DFT results

cubic In$_2$O$_3$ / r²SCAN with the gap of HSE06, with independent particles / n$_{max}$ at 633 nm 2.04
Ta$_3$LaSr$_2$O$_{11}$ [#71] / r²SCAN with the gap of HSE06, with independent particles / n$_{max}$ at 633 nm 2.05
M-Ta$_3$LiO$_8$ / r²SCAN with the gap of HSE06, with independent particles / n$_{max}$ at 633 nm 2.22